Computed values

compound & symmetry & case & functional & remark & result \\
\hline
Ga$_7$P$_6$As & R3 & Sn$_\text{Ga}$ defect (site 3 of 3), 1 in 14 & PET-OMAD-S (machine-learned potential) & - & substitutional energy 0.82 eV \\
Li2MgGeTe4 & I-4 & neutral Li vacancy (site 2 of 2), 32-atom cell, from the pure elements & GGA-PBEsol & - & formation enthalpy 2.54 eV \\
ZrW2O8 & P-3m1 & sheet, 1 layer & mBEEF & - & conduction band minimum below the vacuum level 5.66 eV \\
Ti2W & P21/m & (010) surface, 11.2 Å film & N12 & doubtful: it includes the strain energy of another functional's geometry & surface formation energy 2.35 J m-2 \\
(100) Pd$_2$Pt$_3$Fe$_4$ surface & C2/m & 8.0 Å film & r2SCAN+rVV10 & - & density of states within about 0.2 eV of the Fermi energy 0.704 states/eV per atom; maximum atom-resolved spin moment 3.515 μB \\
Ga$_5$InN$_5$Sb & P3m1 & - & r2SCAN+SOC & - & density of states within about 0.4 eV of the Fermi energy 0.096 states/eV per atom \\
SnTi$_2$Pb$_3$O$_9$ & Pmm2 & Pb$_\text{Ti}$[0] defect, 30-atom cell & r²SCAN & - & mean radial shift ⟨Δr⟩ of the defect's first neighbours (negative if inward) 0.145 Å; maximum host-atom displacement 0.252 Å \\
In$_2$ZnY & P4/mmm & - & HSE12 & - & density of states within about 0.4 eV of the Fermi energy 0.269 states/eV per atom \\
(11$\bar{2}$0) Zn$_2$Hg$_2$SeTe$_3$ surface & P3m1 & 4.4 Å film & WC & - & computed minimum direct energy gap 2.085 eV \\
Ni$_3$CoRh$_{12}$ & P4/mmm & Ir$_\text{Rh}$ defect (site 1 of 5), 8.33% Ir & GGA-PBEsol & - & density of states within about 0.4 eV of the Fermi energy 1.454 states/eV per atom; spin polarisation near the Fermi level -0.34 %; maximum atom-resolved spin moment 1.546 μB \\
(11$\bar{2}$0) Al$_4$CuNi$_2$ surface & R3m & 6.9 Å film & HSE & - & density of states within about 0.2 eV of the Fermi energy 0.366 states/eV per atom \\
Ti$_6$Na$_2$O$_{13}$ & P$\bar{1}$ & Ta$_\text{Ti}$ defect (site 2 of 3), 1 in 12 & r2SCAN+D3(BJ)-ATM & - & net spin magnetic moment per cell 1 μB; maximum atom-resolved spin moment 0.160 μB \\
Ni$_2$Ac$_4$Mg$_2$O$_{11}$N & P4/mmm & middle pair & HSE & doubtful: it includes the strain energy of another functional's geometry & pair interaction energy (negative = attractive) -0.089 eV \\
L21 GaCo$_2$Fe & - & Al$_\text{Fe}$ defect, 1 in 8 & PET-OMat-S (machine-learned potential) & - & substitutional energy -0.76 eV \\
HfSeTe & C2/m & neutral H interstitial, 36-atom cell, from the pure elements & optB88-vdW & doubtful: it includes the strain energy of another functional's geometry & formation enthalpy 1.08 eV \\
Ga$_4$Ni$_8$VZr$_3$ & Pm$\bar{3}$m & - & GGA-PBEsol & - & average volume per atom 13.3 Å3/atom \\
Sn$_3$P$_4$ & R$\bar{3}$m & V$_\text{P}$[0] defect (site 2 of 2), 28-atom cell & r²SCAN & - & maximum host-atom displacement 1.772 Å \\
SrCaMgPBi & Cmc2$_1$ & - & HSE & - & average volume per atom 29.3 Å3/atom \\
CoRhV$_6$ & Pm$\bar{3}$ & Vac$_\text{Rh}$[0] defect, 32-atom cell, from the pure elements & GGA-PBEsol & - & formation enthalpy 4.56 eV \\
Nb$_5$TaC$_3$ & R3 & Ti$_\text{Ta}$ defect, 1 in 4 & r²SCAN & - & density of states within about 0.4 eV of the Fermi energy 0.418 states/eV per atom \\
Ta$_2$ZrN$_4$ & Cmcm & Ta$_\text{Zr}$[0] defect, 42-atom cell & OFR2 & - & density of states within about 0.4 eV of the Fermi energy 0.322 states/eV per atom \\
AlTi$_8$C$_4$ & I4/m & V$_\text{Ti}$[0] defect (site 2 of 2), 26-atom cell, from the pure elements & GGA-PBEsol & - & formation enthalpy 5.03 eV \\
(110) Ti$_3$GeC surface & Cmcm & 9.1 Å film & HSEsol & - & computed VBM–CBM gap 0.00 eV \\
Ni$_2$PdSc$_3$ & P4/mmm & - & DFT-LDA & doubtful: it includes the strain energy of another functional's geometry & formation energy from the elements -0.63 eV/atom \\